First-principles data

r²SCAN+rVV10 predicts that the reaction O-H* + MoO2Cl2 → O-MoO2Cl* + HCl at a full inhibitor layer of tris(dimethylamino)(methyl)silane (bound by SiMe(NMe2)3 + H* → SiC5H15N2* + C2H7N; 1.4 per nm²), less one molecule per cell, on a-SiO2 with a surface OH coverage of 4.1 per nm² (surface cell area 1.45 nm²) (remark: not checked against measurements; one patch of a glass that a learned potential made; the slab has a lower form) has an apparent barrier (transition state vs. separated reactants) of -0.18 eV, an activation barrier relative to the adsorbed state of 0.73 eV, a reaction energy with the products still adsorbed, referenced to the separated reactants of -0.65 eV and a ΔEr for non-interacting reactants going to non-interacting products of -0.10 eV.
RPBE gives CoSi2 in Fm-3m (fluorite-type structure, under a constant hydrostatic pressure of 4 GPa, in shear on (001) along [110], other stresses relaxed, stress and strain counted from the hydrostatic state) (remark: not checked against measurements; in r2SCAN an instability sets in before the peak) a theoretical strength in shear τth (first local maximum of the Cauchy stress) of 24.1 GPa and a γ_eng at τ_peak of 35 %.
r²SCAN+rVV10 predicts that the etch reaction MgCl2(s) + 2 PMe3(g) → MgCl2(PMe3)2(g) of bulk solid MgCl2 in R-3m has an overall energy of reaction per atom etched of 0.53 eV.
LDA gives vacancy-compensated Dy-doped Pca2₁ ZrO2, Dy on 6.25% of cation sites and vacancies on 1.56% of O sites (zero pressure, one Zr30Dy2O63 SQS) (remark: not checked against measurements; 4f levels left out) a computed VBM–CBM gap (counting any defect levels) of 3.3 eV.
r²SCAN+rVV10 predicts that selenium ad-atom on a free-standing single sheet of hexagonal BN (remark: not checked against measurements) has a binding energy of the free neutral atom to the sheet (positive if bound) of 0.47 eV.
harmonic transition-state theory on r²SCAN+rVV10//rev-vdW-DF2 predicts that the reaction SiN(CH3)2* → N(CH3)2* + Si* on Si-terminated C49-TiSi2(021) (axes a < c < b) (remark: the same calculation in rev-vdW-DF2 missed its lab check on barriers) has a log10 k_fwd (s⁻¹) at 200 °C of 3.5, a log10 k_fwd (s⁻¹) at 300 °C of 5.0, a log10 k_fwd (s⁻¹) at 400 °C of 6.0 and a 300 °C reverse rate constant per site at unit coverages, log10(k/s⁻¹) of 5.3.
HSE06 on r²SCAN geometries predicts that an O atom (bonded to 2 In and 2 Ga at 1.88 to 2.45 Å) in a-InGaZnO (In:Ga:Zn = 2:2:1) (defect-free, melt-quenched sample 6) (remark: such values missed their lab check; a learned potential made the glass) has a ¹⁷O NMR quadrupolar coupling parameter C_Q of 4.56 MHz.
r²SCAN gives an O atom (bonded to 3 Ga; 2.75 Å from the defect) at interstitial H (charge -1; as H on metal; nearest metals Ga at 1.6 Å, Ga at 2.6 Å, Ga at 3.1 Å, Ga at 3.2 Å and Ga at 3.3 Å) in non-crystalline In-Ga oxide of metal composition In:Ga = 1:5 (remark: such values missed their lab check; a learned potential made the glass; usually not the lowest form at this charge) a ¹⁷O NMR quadrupolar coupling parameter C_Q of 6.02 MHz and a ηQ of 0.47.
r²SCAN + Landauer transport gives high-Σ asymmetric grain boundary in fcc Rh (Σ75, 52.2°, planes (3 -4 0)/(2 -11 10)) with interstitial C (site 1 of 141, sorted from most to least stable with an ML potential, 0.92 solute atoms nm⁻²) (remark: this method missed its lab check on pure metals' clean boundaries) a ΔRA relative to the clean boundary of 0 fΩ m², an area-normalized resistance of 0.414 fΩ m², an average electron reflection coefficient, incident from the (3 -4 0) grain of 49.3 %, an average electron reflection coefficient, incident from the (2 -11 10) grain of 48.8 % and an area-normalized Landauer conductance of 1.185 ×10¹⁵ S/m².
LDA on rescaled PBEsol geometries gives the step along [1-210] (that of faces tilted towards (10-10)) on the (10-11) surface of Ru in P63/mmc (unreconstructed, terrace ending in a close pair of planes, one layer high, from the vicinal (30-32) surface with terraces 13.4 Å wide, lowest-energy edge termination in PBEsol, whose least coordinated atom is Ru with 8 neighbours) (remark: the same calculation in r2SCAN+rVV10 missed its lab check; depends on the convention for the terraces' area, here their perpendicular projection) a step formation energy E_step per unit cell along the step of 311 meV and a step energy per unit length of 116.1 meV/Å.
DLPNO-CCSD(T)/CBS//B3LYP-D4 plus ωB97M-V/SMD solvation with no outer waters predicts that [Bi(NH3)(H2O)7]³⁺(aq) + NH3(aq) ⇌ [Bi(NH3)2(H2O)6]³⁺(aq) + H2O (remark: the same calculation in ωB97M-V/SMD missed its lab check; the method's mean absolute error on like measurements is 9.5 log units) has a log K for binding at 25 °C of 4.9.
HSE06 on r²SCAN geometries predicts that an O atom (bonded to 2 In and 2 Ga; 2.56 Å from the defect) at an O vacancy (charge +2; the missing O was bonded to 1 In, 2 Ga and 1 Zn; nearest metals Ga at 2.2 Å, Ga at 2.2 Å, In at 2.3 Å, Zn at 2.7 Å and In at 3.3 Å) in amorphous-phase InGaZnO4 (remark: such values missed their lab check; a learned potential made the glass; the sign means little, as η is near 1) has a ¹⁷O NMR quadrupolar coupling parameter C_Q of 1.47 MHz.
r²SCAN+rVV10 gives w-Ga0.75Sc0.25N:In with In at 16.7% of cation sites (σ = 0, Ga28Sc12In8N48 SQS (one configuration), lowest path found for P reversal of 48 f.u., no constraint on the path) a volume per cation at the transition state of 25.77 Å³, a (c/a)_TS of 1.593 and a computed VBM–CBM gap (at the transition state) of 2.0 eV.
r²SCAN with HSE06 band edges gives interstitial C in Ta3N5 in Cmcm (remark: a lower state may be missing) a (+4/+2) defect level above the top of the valence band of 1.74 eV, a (+4/+2) defect level below the bottom of the conduction band of 0.53 eV, a (+2/−2) defect level above the top of the valence band of 1.80 eV and a (+2/−2) defect level below the bottom of the conduction band of 0.47 eV.
rev-vdW-DF2 predicts that a bilayer of WSSe (S-W-Se from the bottom) in AbA AcA stacking (stacking notation starts at the bottom, capitals mark anions) (remark: not checked against measurements) has an electrostatic potential jump from the vacuum below to the vacuum above of 1397.7 mV.
LAK on r²SCAN geometries predicts that an In atom (neighbours O at 2.14, 2.16, 2.16, 2.18 and 2.24 Å; nearest metal Ga at 3.12 Å; 2.05 Å from the defect) at an O vacancy (charge +2; the missing O was bonded to 2 In and 1 Ga; nearest metals In at 2.0 Å, In at 2.4 Å, Ga at 2.6 Å, Ga at 3.0 Å and Ga at 3.4 Å) in a-InGaZnO (In:Ga:Zn = 3:2:1) (remark: such values missed their lab check, which had only other elements; a learned potential made the glass) has a C_Q(¹¹⁵In) of 185 MHz and a ηQ of 0.44.